Simulation summary

MnMg₃O₄ (C2/m), Ni at the Mn position, 1 out of 6 by DFT (PBEsol) => a 9.995 Å, unit cell dimension b 2.995 Å, unit-cell parameter c 5.216 Å, average distance from the dopant site to its 6 nearest neighbors 2.129 Å, per-atom volume change ΔV/V0 -0.808 %
WNbTe₄ (Pmn2₁) by PBE+D3(BJ) => a 3.496 Å, unit cell dimension b 6.456 Å, unit-cell parameter c 13.12 Å, D_calc 8.827 g/cm3, mean nearest-neighbor separation 2.752 Å, mean layer spacing 6.561 Å
MgCd2Se3 (P21), In substituting for Mg, 1 in 4 by DFT (r2SCAN) => a 4.332 Å, unit cell dimension b 7.057 Å, unit-cell parameter c 11.45 Å, average distance from the dopant site to its 4 nearest neighbors 2.718 Å, per-atom volume change ΔV/V0 2.360 %
Cd3Hg3S2Se4 (P3m1), Cl substituting for Se (site 2 of 4), 1 in 12 by DFT (r2SCAN) => a 4.313 Å, unit-cell parameter c 21.18 Å, average distance from the dopant site to its 4 nearest neighbors 2.931 Å, per-atom volume change ΔV/V0 1.061 %